crystal & case & method & remark & maximum Xe penetration depth (measured from the highest target atom, negative above it) [Å] & distance of closest approach between the projectile and any Pt atom [Å] & highest recoil energy among the slab's platinum atoms [eV] \\
\hline
bare Pt(111) & one impact of a neutral 6.8 eV Xe atom, incident at 30° from the normal, on a line that passes 0.61 Å from Pt at the top and 0.42 Å from Pt 2.3 Å below the top, slab at 0 K & r2SCAN molecular dynamics & one trajectory, not a mean & -1.60 & 2.14 & 2.31 \\